According to one-shot HSE06 on r²SCAN+rVV10 orbitals and geometries, a free-standing (-111) film of 5 cation layers cut from monoclinic (P21/c) Hf0.5Zr0.5O2 (Hf and Zr in alternate planes, with 6 H2O taken up on each face per 44 Å² cell) (remark: not checked against measurements; some molecules are loosely bound and turn easily; sensitive to the arrangement of H) has a change in ionization potential relative to the bare film (from the bulk VBM, averaged over both surfaces) of -1.62 eV.